DFT results

| crystal | symmetry | system | theory | remark | result | lab value |
|---|---|---|---|---|---|---|
| La$_2$Au$_3$Zn$_6$ intermetallic | P31m, No. 157 | point defect $\mathrm{Au_{La}}^{×}$, 33-atom cell, from the pure elements | WC | doubtful: it includes the strain energy of another functional's geometry | formation energy E$_f$ 3.11 eV | - |
| CaZn$_2$TeO$_6$ | R3, No. 146 | point defect $\mathrm{F_{O}}$ (site 1 of 2), 1 in 24 | MS1 | - | cell spin magnetic moment 1 μB; highest spin moment of any atom 0.214 μB | - |
| MoRu$_2$Al intermetallic | P4/mmm, No. 123 | (110)-oriented surface, 4.2 Å film | HSE | doubtful: it includes the strain energy of another functional's geometry | γ$_{surf}$ 2.64 J/m2 | - |
| strontium gold arsenide Sr$_8$AuAs$_5$ | I$\bar{4}$, No. 82 | point defect $\mathrm{Au_{As}}^{×}$ (site 1 of 2), 28-atom cell | r²SCAN | doubtful | cell spin magnetic moment 2 μB | - |
| scandium iridium ruthenium arsenide ScIrRuAs$_2$ | F222, No. 22 | - | HSE | - | D(E) averaged from about 0.4 eV below to about 0.4 eV above E$_F$ 0.300 states/eV per atom | - |
| copper zinc silicon sulfide (Cu$_2$ZnSiS$_4$) | Pmn2$_1$, No. 31 | point defect $\mathrm{Ge_{Zn}}$, 1 in 4 | HSE | - | computed maximum bandgap in the neighbourhood of the Fermi energy 2.560 eV; computed electronic gap between occupied and empty levels 2.560 eV | undoped Cu2ZnSiS4 (wurtz-stannite, Pmn21): band gap = 3.1 eV (indirect, E parallel to c, extrapolated to 0 K) |
| HfGaAl intermetallic | P4/nmm, No. 129 | - | r²SCAN | - | cell parameter a 3.863 Å; lattice parameter c 6.962 Å; mass per unit volume 8.796 g cm⁻³; nearest-neighbor distance averaged over all atoms 2.702 Å; min. internuclear distance 2.697 Å | - |
| CuC$_3$NH$_4$I | - | 2D form | GGA-PBEsol | - | EA 3.50 eV | - |
| ZrTi2In5 | I4/mmm | (100) surface, 8.5 Å film | GGA-PBEsol | - | computed bandgap 0.00 eV | - |
| Ti$_3$TaNb intermetallic | C2/m, No. 12 | (110)-oriented surface, 12.8 Å film | BEEF-vdW | - | D(E) averaged from about 0.2 eV below to about 0.2 eV above E$_F$ 1.593 states/eV per atom | - |
| CBiO$_3$ | R$\bar{3}$m, No. 166 | 2D form, 1 layer | r2SCAN+rVV10 | - | EA 2.86 eV | - |
| sodium indium bismuth iodide NaIn$_2$BiI$_6$ | R3, No. 146 | point defect $\mathrm{Na_{In}}^{×}$ (site 1 of 2), 30-atom cell, from the pure elements | GGA-PBEsol | - | formation energy E$_f$ -1.68 eV | - |
| MgLa$_3$In$_{12}$ intermetallic | P4/mmm, No. 123 | point defect $\mathrm{Sr_{La}}$ (site 1 of 2), 1 in 6 | r²SCAN | - | energy of substitution 0.92 eV | - |
| yttrium gold germanide Y$_3$Au$_2$Ge$_4$ | C2/m, No. 12 | (010)-oriented surface, 6.6 Å film | GGA-PBEsol | - | work function Φ 4.15 eV | - |
| zircon lutetium orthovanadate | - | - | GGA-PBEsol | - | cell parameter a 7.007 Å; lattice parameter c 6.176 Å | a = 7.024, c = 6.229 Å (zircon-type, single crystal, 296 K, single-crystal X-ray diffraction) |
| half-Heusler TiPtGe | - | point defect $\mathrm{Br_{Ge}}$, 1 in 8 | PET-OMat-S (machine-learned potential) | - | energy of substitution 2.90 eV | - |